DFT results

rMS-RPBEl gives Ba2Nb5O9 [P4/mmm] (+3% (001) biaxial strain) a density of states within about 0.4 eV of the Fermi level of 0.206 states/eV per atom.

HSE06 predicts that Pb3SeTe2 [C2/c] has a calculated smallest direct gap of 1.047 eV.